1. Pb5S2Se2Te in R3m, -2% uniaxial strain along [0001]: AM05 computed band-gap energy 0.22 eV
2. Cu$_2$Ag$_3$ in C2/m, #12: GGA-PBEsol (remark: without LO-TO splitting) highest optical phonon frequency at Γ 193 cm⁻¹